## (0001)-oriented CdI2-type germanium(II) iodide surface
r²SCAN+rVV10 results
VBM depth below vacuum: 5.99 eV

## sulvanite Cu3NbTe4 [P-43m], (100) surface
r2SCAN results
VBM depth below vacuum: 4.56 eV

## (010)-oriented orthorhombic Ba1 Ga1 La1 O4 surface [Cmc2₁, No. 36]
r2SCAN results
VBM depth below vacuum: 3.88 eV

## (101̄)-oriented triclinic Al4 O8 Si1 surface [P1̄, No. 2]
r²SCAN+rVV10 results
VBM depth below vacuum: 6.60 eV

## (102)-oriented tetragonal ordered Mg₀.₅Hg₀.₂₅Zn₀.₂₅Se surface [I4̄2m, No. 121]
r²SCAN+rVV10 results
VBM depth below vacuum: 6.14 eV

## (0001)-oriented rhombohedral indium sulphide surface [R3̄c, No. 167]
r2SCAN results
VBM depth below vacuum: 6.86 eV

## Cu2BeSnS4 [I-42m], (001) surface
r²SCAN+rVV10 results
VBM depth below vacuum: 4.87 eV

## (100)-oriented tetragonal Gd1 O8 P2 Tb1 surface [I4̄m2, No. 119]
r2SCAN results
remark: 4f levels left out
VBM depth below vacuum: 7.49 eV

## (110)-oriented orthorhombic O5 Sc2 Zr1 surface [Cmcm, No. 63]
r2SCAN results
VBM depth below vacuum: 6.24 eV

## (110)-oriented chalcopyrite silver indium disulfide surface
r²SCAN+rVV10 results
VBM depth below vacuum: 6.10 eV

## (011)-oriented orthorhombic Ba1 K1 P1 Se4 surface [Pnma, No. 62]
r²SCAN+rVV10 results
VBM depth below vacuum: 4.72 eV

## (010)-oriented orthorhombic Ba1 F4 Fe1 surface [Cmc2₁, No. 36]
r2SCAN results
VBM depth below vacuum: 3.61 eV

## (010)-oriented monoclinic Ag1 Al1 Cd1 Te3 surface [Cm, No. 8]
r2SCAN results
VBM depth below vacuum: 5.43 eV

## (112)-oriented tetragonal ordered ZnSe₀.₅S₀.₅ surface [P4̄m2, No. 115]
r2SCAN results
VBM depth below vacuum: 6.10 eV

## (001)-oriented orthorhombic As1 Se1 Sn1 surface [Pnna, No. 52]
r²SCAN+rVV10 results
VBM depth below vacuum: 6.01 eV

## (111̄)-oriented monoclinic Na2 O2 Zn1 surface [P2₁/c, No. 14]
r2SCAN results
VBM depth below vacuum: 3.58 eV